Simulation summary

Q: What does HSEsol give for the (110) facet of Mg₄La₂PtAg in Amm2, No. 38 (3.9 Å thick film)?
A: The work function φ is 2.9 eV.

Task: estimate the DFT (r2SCAN) result for the (110) surface of CaMgAgGa in F-43m (4.9 Å film).
Answer: work function φ 3.1 eV

Q: What does hybrid DFT (HSE06) give for the (101) facet of Fe₄Pt₅Ni in P4/mmm, No. 123 (10.6 Å thick film)?
A: The work function φ is 4.5 eV.

Q: What does hybrid DFT (HSE06) give for the (110) facet of EuHg in Pm3̄m, No. 221 (13.4 Å thick film)?
A: The work function φ is 2.9 eV.